Computed values

compound  space group  system  theory  LDA equilibrium volume [Å³/atom]  E_f (LDA) [eV atom⁻¹]
Nb3AlC2  P63/mmc  compare: elements  LDA  12.97  -0.629
ZrTaN  P4/nmm  compare: mixture  LDA  13.87  -1.393